We ran r2SCAN+D3(BJ) on Bi4TeSe5 (R3m) (remark: doubtful: the cell and its end members may not have kept one structure) and found that its energy of mixing from Bi2Te3 and Bi2Se3 in the R-3m structure is -1.045 meV/atom.